Computed values

| Compound | Symmetry | Theory | Smallest first-neighbour distance of iodine [Å] | d_max from I to its first coordination shell [Å] |
|---|---|---|---|---|
| Ti2Cl3I3 | Pm | PBE+D3(BJ) | 2.752 | 2.795 |
| β-PtI2 | - | rev-vdW-DF2 | 2.620 | 2.657 |